With HSE06+D3(BJ), we obtain for a Se atom occupying a S lattice site (site 4 of 5) in Mo3ZrS5Te3 (P3m1) (1-in-20 replacement) a ΔE_sub of 0.7 eV.
With optPBE-vdW, we obtain for a Lu atom occupying a La lattice site in Co2La (P6/mmm) (1-in-8 replacement) (remark: doubtful: it includes the strain energy of another functional's geometry) a ΔE_sub of -0.2 eV.
Calculations on Cs substituting for Ba in BaTiO3 (P21/m) (1 in 6) with MACE-MPA-0 (machine-learned potential) yield a ΔE_sub of 3.1 eV.
Calculations on a Bi atom occupying a Te lattice site (site 2 of 2) in Mo2WSe2Te4 (P-6m2) (1-in-16 replacement) with r²SCAN+rVV10 yield a ΔE_sub of 1.4 eV.
Calculations on P substituting for As (4-fold site) in Ca2Cu4GeAs3 (C222) (1 in 9) with HSE06 yield a ΔE_sub of 0.1 eV.
Calculations on a Ba atom occupying an Y lattice site in perovskite GaYO3 (1-in-8 replacement) with PBEsol yield a ΔE_sub of 5.0 eV.
With LDA, we obtain for an Al atom occupying a Ga lattice site in GaAgSe2 (P-4m2) (1-in-8 replacement) (remark: doubtful: it includes the strain energy of another functional's geometry) a ΔE_sub of -0.7 eV.
With r²SCAN, we obtain for Ni substituting for Ag (next to 6 Al and 3 Y) in YAgAl (P31m) (1 in 9) a ΔE_sub of -0.7 eV.
Calculations on a Ge atom occupying an In lattice site in InZnLa (P63mc) (1-in-8 replacement) with PET-OMat-S (machine-learned potential) yield a ΔE_sub of -0.4 eV.
Calculations on a Mg atom occupying a Ca lattice site in CuPdCa2P2 (P-6m2) (1-in-18 replacement) with LDA (remark: doubtful: it includes the strain energy of another functional's geometry) yield a ΔE_sub of 1.6 eV.
With PBEsol, we obtain for an I atom occupying a Br lattice site in InSb2O4Br (P4/mmm) (1-in-4 replacement) a ΔE_sub of 0.6 eV.
With PBEsol, we obtain for a La atom occupying a Sr lattice site in AlZnSrBa (R3m) (1-in-7 replacement) a ΔE_sub of 0.2 eV.
With PBEsol, we obtain for an Ir atom occupying a Co lattice site (12-fold site) in antiperovskite Co4N (1-in-32 replacement) a ΔE_sub of 0.4 eV.
With r²SCAN, we obtain for a Fe atom occupying an In lattice site (site 4 of 4) in In6NP5 (Pmm2) (1-in-12 replacement) a ΔE_sub of 1.2 eV.
With r²SCAN, we obtain for a Br atom occupying a N lattice site in hexagonal Co3N (1-in-6 replacement) (remark: doubtful) a ΔE_sub of 3.1 eV.
With r²SCAN, we obtain for a B atom occupying a Se lattice site (3-fold site) in Rh6LaSe8 (R-3) (1-in-16 replacement) a ΔE_sub of 2.0 eV.
Calculations on a Sn atom occupying an In lattice site (site 2 of 2) in Al5In2As5Sb2 (Cm) (1-in-6 replacement) with PET-OMat-S+D3(BJ) (machine-learned potential) yield a ΔE_sub of 0.5 eV.
With PBEsol, we obtain for a Zr atom occupying a Ba lattice site in scheelite-type WBaO4 (1-in-4 replacement) (remark: doubtful) a ΔE_sub of 3.5 eV.
Calculations on Sb substituting for Ir in B2 IrAl (Pm-3m) (1 in 16) with r²SCAN yield a ΔE_sub of 5.6 eV.
Calculations on a Co atom occupying a P lattice site in wurtzite-derived Zn2PN3 (1-in-6 replacement) with HSE06 yield a ΔE_sub of 5.5 eV.
Calculations on a Pb atom occupying a Ge lattice site (site 1 of 3) in ordered Sn0.4Ge0.6S0.4Se0.6 (Cm) (1-in-9 replacement) with PBEsol yield a ΔE_sub of -0.4 eV.
With HSE06, we obtain for a Pb atom occupying an In lattice site in InAg7 (Fm-3m) (1-in-4 replacement) (remark: doubtful) a ΔE_sub of 0.7 eV.
With PBEsol, we obtain for a Sn atom occupying an Al lattice site in AlGa4Rh (I4/mcm) (1-in-4 replacement) (remark: doubtful) a ΔE_sub of 0.7 eV.
With r²SCAN+SOC, we obtain for a Bi atom occupying an As lattice site (site 2 of 3) in ordered Ga0.8Al0.2P0.4As0.6 (Imm2) (1-in-15 replacement) (remark: doubtful: it includes the strain energy of another functional's geometry) a ΔE_sub of 1.7 eV.